Simulation summary

* bare (0001) face of ruthenium, HfCl4 adsorbed on a full inhibitor layer of trimethylamine (bound by NMe3 → C3H8N* + ½ H2; 3.2 per nm²), less one molecule per cell,, 1.57 nm² cell: r2SCAN+rVV10 shortest distance from the molecule's Cl to the surface's Ru 2.47 Å, shortest distance from the molecule's Hf to the surface's Ru 2.65 Å, height of the precursor's Hf above the undisturbed layer's top heavy atom -0.7 Å, net Bader charge of the adsorbed molecule -0.49 e
* disordered RuO2 layer on Ru(0001), with 3.8 OH per nm² (a model of ruthenium's native oxide), HfCl4 adsorbed on a full inhibitor layer of acetic acid (bound by AcOH + OH* → C2H3O2* + H2O; 3.8 per nm²), 1.57 nm² cell: r2SCAN+rVV10 (remark: one patch of a glass that a learned potential made) shortest distance from the molecule's Cl to the surface's Ru 2.48 Å, shortest distance from the molecule's Hf to the surface's O 2.19 Å, shortest distance from the molecule's Hf to an inhibitor's O 2.17 Å, height of the precursor's Hf above the undisturbed layer's top heavy atom -1.8 Å, net Bader charge of the adsorbed molecule 0.11 e